DFT results

* WNbS2Se2 in No. 156, neutral sulfur vacancy (VS) (next to 3 W), calculated in a cell of 24 atoms: PBE+D3(BJ) near-Fermi-level density of states (DOS, window half-width ≈ 0.4 eV) 0.436 states/eV per atom
* hafnium zirconium titanium nitride Hf3ZrTi2N6 in No. 2: r²SCAN+SOC near-Fermi-level density of states (DOS, window half-width ≈ 0.4 eV) 0.367 states/eV per atom
* LaHg2 in P6/mmm, under -1% of biaxial strain in the (0001) plane: r²SCAN+D4 near-Fermi-level density of states (DOS, window half-width ≈ 0.4 eV) 0.672 states/eV per atom
* CaF2-type nickel disilicide, neutral nickel antisite on the silicon site (NiSi), calculated in a cell of 24 atoms: PBE near-Fermi-level density of states (DOS, window half-width ≈ 0.4 eV) 0.332 states/eV per atom
* anti-CdI2-type silver subfluoride, neutral interstitial silver (Ag_i), calculated in a cell of 27 atoms: PBEsol+D3(BJ) near-Fermi-level density of states (DOS, window half-width ≈ 0.4 eV) 0.147 states/eV per atom
* YCI, Te substituting for I in a sheet, 1 in 8: revPBE near-Fermi-level density of states (DOS, window half-width ≈ 0.4 eV) 0.260 states/eV per atom
* AuTl2 in I4/mcm, neutral Au vacancy, 24-atom cell: RPBE+D3 near-Fermi-level density of states (DOS, window half-width ≈ 0.4 eV) 0.452 states/eV per atom
* TiCu intermetallic in No. 187, neutral titanium antisite on the copper site (TiCu), calculated in a cell of 36 atoms: optB88-vdW near-Fermi-level density of states (DOS, window half-width ≈ 0.4 eV) 1.047 states/eV per atom
* HfMoC in P3m1, neutral Mo vacancy, 27-atom cell: PBE near-Fermi-level density of states (DOS, window half-width ≈ 0.4 eV) 0.600 states/eV per atom
* sodium mercury hydride NaHgH3 in No. 221: PBE near-Fermi-level density of states (DOS, window half-width ≈ 0.4 eV) 0.113 states/eV per atom
* Hf4AuAgAl6 intermetallic in No. 12: PBE near-Fermi-level density of states (DOS, window half-width ≈ 0.4 eV) 0.634 states/eV per atom
* Pt5InPb intermetallic in No. 123, neutral indium antisite on the platinum site (InPt) (12-fold site), calculated in a cell of 28 atoms: PW91 near-Fermi-level density of states (DOS, window half-width ≈ 0.4 eV) 0.408 states/eV per atom
* NiAgIn4 intermetallic in No. 97: LDA near-Fermi-level density of states (DOS, window half-width ≈ 0.4 eV) 0.488 states/eV per atom
* hafnium tantalum carbide HfTa3C4 in No. 166: optB88-vdW near-Fermi-level density of states (DOS, window half-width ≈ 0.4 eV) 0.293 states/eV per atom
* hafnium zirconium nitride HfZr2N3 in No. 164, lead dopant on a zirconium site (PbZr), 1 out of 8: PW91 near-Fermi-level density of states (DOS, window half-width ≈ 0.4 eV) 0.293 states/eV per atom
* tantalum molybdenum selenide TaMoSe4 in No. 187, neutral interstitial tantalum (Ta_i), calculated in a cell of 24 atoms: PBE+D3(BJ) near-Fermi-level density of states (DOS, window half-width ≈ 0.4 eV) 0.287 states/eV per atom
* ordered CdS0.5Se0.5 in No. 129, chlorine dopant on a sulfur site (ClS), 1 out of 8: r²SCAN+rVV10 near-Fermi-level density of states (DOS, window half-width ≈ 0.4 eV) 0.061 states/eV per atom
* NaGa4 in I4/mmm, neutral B interstitial, 25-atom cell: r²SCAN+D3(BJ) near-Fermi-level density of states (DOS, window half-width ≈ 0.4 eV) 0.260 states/eV per atom
* ordered Ta0.5Nb0.5P in No. 8, hafnium dopant on a niobium site (HfNb) (site 1 of 3), 1 out of 9: PBEsol near-Fermi-level density of states (DOS, window half-width ≈ 0.4 eV) 0.239 states/eV per atom
* Si3C in No. 115: GFN1-xTB (tight binding) near-Fermi-level density of states (DOS, window half-width ≈ 0.4 eV) 0.112 states/eV per atom
* tin copper telluride Sn2Cu5Te7 in No. 5, indium dopant on a copper site (InCu) (site 2 of 3), In doping level: 20%: PBE+D3 near-Fermi-level density of states (DOS, window half-width ≈ 0.4 eV) 0.336 states/eV per atom
* Co2PtNi9 in P-3m1: PW91 near-Fermi-level density of states (DOS, window half-width ≈ 0.4 eV) 1.421 states/eV per atom, degree of spin polarisation around EF -67.25 %, largest atomic spin magnetic moment 1.857 μB
* TaSiAs in No. 129, neutral tantalum antisite on the arsenic site (TaAs), calculated in a cell of 24 atoms: optB88-vdW near-Fermi-level density of states (DOS, window half-width ≈ 0.4 eV) 0.309 states/eV per atom
* WTaS2Se2 in No. 187, neutral lithium in an interstitial position (Li_i), calculated in a cell of 24 atoms: revTPSS near-Fermi-level density of states (DOS, window half-width ≈ 0.4 eV) 0.328 states/eV per atom
* Hf3CN2 in No. 139, neutral hafnium vacancy (VHf) (next to 4 C and 2 N), calculated in a cell of 30 atoms: PBE near-Fermi-level density of states (DOS, window half-width ≈ 0.4 eV) 0.228 states/eV per atom
* MoTaS2Te2 in No. 187, bromine dopant on a tellurium site (BrTe), 1 out of 8: PBE near-Fermi-level density of states (DOS, window half-width ≈ 0.4 eV) 0.441 states/eV per atom
* Zr3C2N in No. 71: WC near-Fermi-level density of states (DOS, window half-width ≈ 0.4 eV) 0.214 states/eV per atom
* Li2CdPd in Fm-3m, neutral Pd-on-Cd antisite, 32-atom cell: PW91 near-Fermi-level density of states (DOS, window half-width ≈ 0.4 eV) 0.306 states/eV per atom
* Be5Hf intermetallic in No. 191: r²SCAN near-Fermi-level density of states (DOS, window half-width ≈ 0.4 eV) 0.210 states/eV per atom
* AlCu intermetallic in No. 2: LAK near-Fermi-level density of states (DOS, window half-width ≈ 0.4 eV) 0.196 states/eV per atom
* TiPO4 (titanium(III) phosphate) in No. 63, germanium dopant on a phosphorus site (GeP), Ge doping level: 16.7%: PBE near-Fermi-level density of states (DOS, window half-width ≈ 0.4 eV) 0.212 states/eV per atom
* Ti3TaSi3Ge in No. 25: r²SCAN near-Fermi-level density of states (DOS, window half-width ≈ 0.4 eV) 0.525 states/eV per atom